BaTcSi (P4/nmm) by DFT-PBE → formation energy -0.30 eV/atom